When HfCl4 adsorbed on a full inhibitor layer of octylphosphonic acid (bound by OctPO3H2 + OH* → PC8H17O3* + H* + H2O; 5.0 per nm²) on amorphous HfO2 with 6.7 OH per nm² (1.19 nm² cell) is calculated with transition-state theory on optB88-vdW//r2SCAN+rVV10 (remark: not checked against measurements; one patch of a glass that a learned potential made; the reference layer relaxed to a lower form; with estimated vibrations), the 150 °C rate constant for desorption as the intact molecule, as log10(k/s⁻¹) is 11.9 and the 250 °C rate constant for desorption as the intact molecule, as log10(k/s⁻¹) is 12.8.
We ran transition-state theory on optB88-vdW//r2SCAN+rVV10 on tetrakis(dimethylamido)molybdenum adsorbed on a full inhibitor layer of butanethiol (bound by BuSH → C4H9S* + ½ H2; 6.1 per nm²), less one molecule per cell, on clean W(110) (supercell area of 1.48 nm²) (remark: not checked against measurements; the reference layer relaxed to a lower form; with estimated vibrations) and found that its 150 °C rate constant for desorption as the intact molecule, as log10(k/s⁻¹) is 10.5 and its 250 °C rate constant for desorption as the intact molecule, as log10(k/s⁻¹) is 12.1.
We ran transition-state theory on rev-vdW-DF2//r2SCAN+rVV10 on H2 adsorbed on a full inhibitor layer of ethanol (bound by EtOH → C2H5O* + H*; 5.1 per nm²) on bare C54-TiSi2(001) (1.57 nm² cell) (remark: r2SCAN+rVV10 missed its lab check on layers' densities and losses; the reference surface relaxed to a lower form; the slab has a lower form) and found that its 150 °C rate constant for desorption as the intact molecule, as log10(k/s⁻¹) is 11.6, its 250 °C rate constant for desorption as the intact molecule, as log10(k/s⁻¹) is 11.5, its 350 °C rate constant for desorption as the intact molecule, as log10(k/s⁻¹) is 11.4 and its 450 °C rate constant for desorption as the intact molecule, as log10(k/s⁻¹) is 11.3.
We ran transition-state theory on optB88-vdW//r2SCAN+rVV10 on H2 adsorbed on amorphous Ta2O5 (4.7 OH nm⁻²) after the ligand exchange O-H* + RuCpEt(CO)2 → O-Ru(C5H5)(CO)2* + C2H6 (supercell area of 1.27 nm²) (remark: not checked against measurements; one patch of a glass that a learned potential made; the slab has a lower form) and found that its 150 °C rate constant for desorption as the intact molecule, as log10(k/s⁻¹) is 12.9, its 250 °C rate constant for desorption as the intact molecule, as log10(k/s⁻¹) is 12.9, its 350 °C rate constant for desorption as the intact molecule, as log10(k/s⁻¹) is 12.9 and its 450 °C rate constant for desorption as the intact molecule, as log10(k/s⁻¹) is 12.9.
We ran transition-state theory on rev-vdW-DF2//r2SCAN+rVV10 on bis(acetylacetonato)dicarbonylruthenium adsorbed on a full inhibitor layer of aniline (bound by aniline → C6H6N* + ½ H2; 4.5 per nm²), less one molecule per cell, on clean TiN(100) (supercell area of 1.78 nm²) (remark: not checked against measurements; with estimated vibrations) and found that its 150 °C rate constant for desorption as the intact molecule, as log10(k/s⁻¹) is 12.5.
We ran transition-state theory on r2SCAN+rVV10 on MoCl5 adsorbed on a full inhibitor layer of trimethoxy(propyl)silane (bound by Si(nPr)(OMe)3 + H* → SiC5H13O2* + CH4O; 2.0 per nm²) on a-WO3 with 4.1 OH/nm² (W native oxide model) (supercell area of 1.46 nm²) (remark: not checked against measurements; one patch of a glass that a learned potential made; with estimated vibrations) and found that its 250 °C rate constant for desorption as the intact molecule, as log10(k/s⁻¹) is 12.6.
When (1-ethyl-1,4-cyclohexadiene)(ethylbenzene)ruthenium adsorbed on a full inhibitor layer of butanethiol (bound by BuSH → C4H9S* + ½ H2; 6.1 per nm²), less one molecule per cell, on clean Cu(111) (supercell area of 1.48 nm²) is calculated with transition-state theory on r2SCAN+rVV10 (remark: not checked against measurements; with estimated vibrations), the 150 °C rate constant for desorption as the intact molecule, as log10(k/s⁻¹) is 12.3.
We ran transition-state theory on ωB97M-V//r2SCAN+rVV10 on bis(ethylbenzene)molybdenum adsorbed on α-cristobalite SiO2(101) surface with 4.9 Si-H groups per nm² (supercell area of 1.63 nm²) (remark: not checked against measurements) and found that its 150 °C rate constant for desorption as the intact molecule, as log10(k/s⁻¹) is 10.9 and its 250 °C rate constant for desorption as the intact molecule, as log10(k/s⁻¹) is 12.3.
We ran transition-state theory on optB88-vdW//r2SCAN+rVV10 on tricarbonyl(trimethylenemethane)ruthenium adsorbed on a full inhibitor layer of (dimethylamino)dimethyl(octyl)silane (bound by SiMe2(nOct)(NMe2) → SiC12H28N* + ½ H2; 1.9 per nm²), less one molecule per cell, on clean Ru(0001) (supercell area of 1.57 nm²) (remark: not checked against measurements; it binds more strongly between the inhibitors; the reference layer relaxed to a lower form; with estimated vibrations) and found that its 150 °C rate constant for desorption as the intact molecule, as log10(k/s⁻¹) is 12.1.
We ran transition-state theory on rev-vdW-DF2//r2SCAN+rVV10 on H2 adsorbed on wurtzite CoO(0001) with 5.7 bridging OH per nm² (a model of cobalt's native oxide), carrying the product of MoOF4 → MoOF3* + F* (supercell area of 1.40 nm²) (remark: not checked against measurements; the precursor's own reaction is doubtful; this method nearly closes the oxide's gap) and found that its 150 °C rate constant for desorption as the intact molecule, as log10(k/s⁻¹) is 12.9, its 250 °C rate constant for desorption as the intact molecule, as log10(k/s⁻¹) is 12.9, its 350 °C rate constant for desorption as the intact molecule, as log10(k/s⁻¹) is 12.9 and its 450 °C rate constant for desorption as the intact molecule, as log10(k/s⁻¹) is 12.9.
We ran transition-state theory on optB88-vdW//r2SCAN+rVV10 on HfCl4 adsorbed on a full inhibitor layer of acetylacetone (enol) (bound by Hacac + OH* → C5H7O2* + H2O; 3.0 per nm²), less one molecule per cell, on hydroxylated m-ZrO2(-111) slab carrying 4.5 bridging OH per nm² (supercell area of 1.33 nm²) (remark: not checked against measurements; the reference layer relaxed to a lower form; with estimated vibrations) and found that its 150 °C rate constant for desorption as the intact molecule, as log10(k/s⁻¹) is -4.3, its 250 °C rate constant for desorption as the intact molecule, as log10(k/s⁻¹) is 0.2 and its 350 °C rate constant for desorption as the intact molecule, as log10(k/s⁻¹) is 3.2.
When H2 adsorbed on amorphous Al2O3 with 7.2 OH per nm², carrying the product of Ru(chd)(CO)3 → Ru(chd)(CO)2* + CO (1.11 nm² cell) is calculated with transition-state theory on rev-vdW-DF2//r2SCAN+rVV10 (remark: not checked against measurements; one patch of a glass that a learned potential made; the slab has a lower form), the 450 °C rate constant for desorption as the intact molecule, as log10(k/s⁻¹) is 13.2.
We ran transition-state theory on rev-vdW-DF2//r2SCAN+rVV10 on MoCl5 adsorbed on a full inhibitor layer of bis(dimethylamino)dimethylsilane (bound by SiMe2(NMe2)2 + H* → SiC4H12N* + C2H7N; 2.0 per nm²) on model native oxide of Mo: a-MoO3, 4.1 OH nm⁻² (supercell area of 1.46 nm²) (remark: not checked against measurements; a structure isn't fully relaxed; one patch of a glass that a learned potential made; with estimated vibrations) and found that its 250 °C rate constant for desorption as the intact molecule, as log10(k/s⁻¹) is 12.1.
We ran transition-state theory on ωB97M-V//r2SCAN+rVV10 on tricarbonyl(trimethylenemethane)ruthenium adsorbed on a full inhibitor layer of pinacolborane (bound by HBpin + H* → BC6H12O2* + H2; 1.7 per nm²) on amorphous Si3N4 with 4.3 NH2 and 4.3 NH per nm² (1.16 nm² cell) (remark: not checked against measurements; one patch of a glass that a learned potential made; the slab has a lower form; with estimated vibrations) and found that its 150 °C rate constant for desorption as the intact molecule, as log10(k/s⁻¹) is 11.2 and its 250 °C rate constant for desorption as the intact molecule, as log10(k/s⁻¹) is 12.5.
We ran transition-state theory on optB88-vdW//r2SCAN+rVV10 on tetrakis(dimethylamido)hafnium adsorbed on a full inhibitor layer of (dimethylamino)trimethylsilane (bound by SiMe3(NMe2) + H* → SiC3H9* + C2H7N; 2.8 per nm²) on hydroxylated wurtzite ZnO(0001), with 5.6 bridging OH per nm² (1.44 nm² cell) (remark: not checked against measurements; the polar slab has an unscreened field; with estimated vibrations) and found that its 150 °C rate constant for desorption as the intact molecule, as log10(k/s⁻¹) is 11.4 and its 250 °C rate constant for desorption as the intact molecule, as log10(k/s⁻¹) is 12.9.
When MoO2Cl2 adsorbed on a full inhibitor layer of aniline (bound by aniline → C6H6N* + ½ H2; 3.9 per nm²) on Mo(110), with half a layer of O in threefold hollows (2×1) (1.82 nm² cell) is calculated with transition-state theory on r2SCAN+rVV10 (remark: not checked against measurements; with estimated vibrations), the 250 °C rate constant for desorption as the intact molecule, as log10(k/s⁻¹) is 12.4.